Simulation summary

the solution-phase oxidation by HO2⁻ of the Ge–Si linkage in GeHF2–SiH3 (a cluster mimicking SiGe, with water as solvent) (3 additional explicit water molecules, 1 M etchant, stepwise oxidation) was studied in ωB97M-V/SMD//B3LYP-D4 (remark: this method missed its lab check; ωB97M-V's barriers for Ge and SiGe are far above those from measured etch rates), where its contribution of the gas-phase electronic energy to Δ‡G at T = 25 °C equals 25.0 kJ/mol, its continuum solvation contribution to the Gibbs energy of activation at 25 °C equals 32.8 kJ/mol, its ΔZPE‡ at 25 °C equals -1.9 kJ/mol, its thermal contribution to the activation enthalpy (excluding zero-point energy) at 25 °C equals -2.2 kJ/mol and its −TΔS contribution to ΔG‡ at 25 °C equals 6.0 kJ/mol.
Within transition-state theory on rev-vdW-DF2//r2SCAN+rVV10, RuO4 adsorbed on a full inhibitor layer of methanethiol (bound by MeSH → CH3S* + ½ H2; 6.1 per nm²), less one molecule per cell, on bare Cu(111) surface (in-plane cell area 1.48 nm², pressure of the gas 10 Pa) (remark: not checked against measurements; the inhibitors move aside, over an unknown barrier; with estimated vibrations) is found to have a log10 of the equilibrium fractional coverage by the intact molecule at 250 °C, ignoring reactions of 0.0.
Within transition-state theory on optB88-vdW//r2SCAN+rVV10 (no better than guessing on published processes), the initial uptake of bis(cyclopentadienyl)ruthenium with no inhibitor on clean tungsten (110) versus OH-terminated amorphous SiO2 (4.1 OH/nm²) (precursor pressure of 10 Pa) (remark: r2SCAN+rVV10 missed its lab check on sticking probabilities; first steps on ideal surfaces, not a film's selectivity; one patch of a glass that a learned potential made; the slab has a lower form; this approach missed its lab check on selectivity; uptake on W(110) may be too high) is found to have a log10 of the uptake rate ratio of W(110) to SiO2 at 150 °C of 14.4, a log10 of the uptake rate ratio of W(110) to SiO2 at 250 °C of 11.6 and a log10 of the uptake rate ratio of W(110) to SiO2 at 350 °C of 9.7.
A Zn atom (neighbours O at 1.92, 2.00, 2.08 and 2.20 Å; H at 1.87 Å; nearest metal Zn at 2.60 Å; 1.87 Å from the defect) at an O vacancy holding one H (charge 0; as H on metal; the missing O was bonded to 2 In and 2 Zn; nearest metals Zn at 1.9 Å, Zn at 2.1 Å, In at 2.1 Å, In at 2.3 Å and In at 3.7 Å) in amorphous multicomponent oxide with In, Ga and Zn cations in a mole ratio of 5:1:6 was studied in HSE06 on r2SCAN geometries (remark: not checked against measurements; a learned potential made the glass; the isotropic part lacks core polarization; this form is never the stable one in HSE06), where its ⁶⁷Zn isotropic hyperfine parameter A_iso equals 22.6 MHz, its ⁶⁷Zn hyperfine principal value (smallest in magnitude) equals 17.2 MHz, its intermediate-magnitude principal component of the zinc-67 hyperfine interaction equals 21.1 MHz and its ⁶⁷Zn HFC tensor principal value of greatest magnitude equals 29.4 MHz.
the gas-phase dissociative ionization e⁻ + InMe3(thf) → InMe3 + THF⁺ + 2 e⁻ (thf: tetrahydrofuran) was studied in PBE0-D3(BJ)//ωB97X-D3(BJ) (remark: not checked against measurements), where its thermochemical threshold E_th(0 K) equals 9.59 eV.
Within HSE06 on r2SCAN geometries, an O atom (bonded to 3 In at 2.00 to 2.14 Å) in am-In2O3 (quenched structure 1, no defects) (remark: such values missed their lab check; a learned potential made the glass) is found to have a C_Q(¹⁷O) of 5.64 MHz.
the gas-phase dissociative ionization e⁻ + InBr3(SMe2) → InBr2(SMe2) + Br⁺ + 2 e⁻ was studied in r2SCAN-D4//ωB97X-D3(BJ) (remark: not checked against measurements), where its thermochemical threshold E_th(0 K) equals 15.19 eV.
Within HSE06-D3(BJ)//r2SCAN+rVV10, the reaction O-H* + ZrCl4 → O-ZrCl3* + HCl (first ligand exchange) on hydroxylated monoclinic HfO2(001), with 7.6 bridging OH per nm² (1.06 nm² cell) (remark: r2SCAN+rVV10 missed its lab check on barriers; a higher saddle may lie on the way; a lower path may exist) is found to have an E(TS) − E(adsorbed reactants) of 1.27 eV, a transition state energy E_TS referenced to the non-interacting reactants of -1.85 eV, an activation barrier for the reverse reaction, starting from the adsorbed products of 0.54 eV and an effective barrier with desorption included (largest climb from any state to a later one along the reaction path) of 1.35 eV.